DFT results

When the point defect Va(Mo)^0 (site 2 of 3) in V3Mo5N8 (space group P-3m1) (32-atom cell, μi = μi(pure element)) is calculated with HSE06 (remark: doubtful: it includes the strain energy of another functional's geometry), the ΔEf is 1.7 eV.